Simulation summary

Q: What does r²SCAN give for the copper magnesium sulfide Cu₄Mg₅S₇ in No. 164?
A: The density is 3.84 g/cm³, the energy above competing phases is 40 meV/atom and the cohesive energy is 3.89 eV/atom.

Task: estimate the r²SCAN+U result for Cr(SO4)F in I-4.
Answer: density 3.80 g/cm³ and energy above competing phases 40 meV/atom